Computed values

Calculations on the reaction AlH3(N(CH3)3)* → AlH2(N(CH3)3)* + H* on Ru(0001) precovered with 2.5 acac per nm² (1.59 nm² cell, acac: acetylacetonate) with r2SCAN+rVV10//rev-vdW-DF2 (remark: the same calculation in rev-vdW-DF2 missed its lab check on clean surfaces' barriers; the clean surface's cell may differ in width) yield a ΔΔE_TS (covered − clean, each vs. gas phase) of 1.27 eV.